Computed values

We ran DFT-PBEsol on interstitial H in a TaN(001)/a-HfO<sub>2</sub>/TaN(001) stack (2.1 Å from the terminating plane of the electrode at interface 1, density per area 8.0×10¹³ cm⁻²) (remark: one site in one model) and found that its defect-to-electrode electron transfer (Bader charge analysis) is -0.13 and its Bader charge on H is -0.53 e.
We ran DFT-PBEsol on single missing O atom in a stack of amorphous ZrO<sub>2</sub> between two Pt(111) electrodes (interface #2, 2.1 Å from the electrode's outermost atomic layer, first shell of 1 Pt and 3 Zr, 9.9×10¹³/cm²) (remark: one site in one model) and found that its defect-to-electrode electron transfer (Bader charge analysis) is 0.89.
When N on O's site in a stack of monoclinic HfO2(010) between Mo(110) electrodes with 5.6 more O per nm² (4.5 Å from the electrode's outer plane at interface 1, in the monoclinic HfO2, at a site bonded to 3 Hf, 9.4×10¹³ per cm²) is calculated with DFT-HSE06 (remark: one site in one model), the defect-to-electrode electron transfer (Bader charge analysis) is -0.39, the shortest interatomic distance from the N atom to a bonded neighbor, Hf is 2.03 Å and the Bader charge on N is -1.72 e.
When F-substituted O site in an a-Al<sub>2</sub>O<sub>3</sub> stack with TaN(001) electrodes on both sides and 4.8 more O per square nanometre (interface #1, 2.1 Å from the electrode's outermost atomic layer, first shell of 2 Al and 1 Ta, 8.0×10¹³/cm²) is calculated with DFT-r2SCAN (remark: one site in one model), the defect-to-electrode electron transfer (Bader charge analysis) is 0.42, the shortest interatomic distance from the F atom to a bonded neighbor, Al is 1.91 Å and the Bader charge on F is -0.89 e.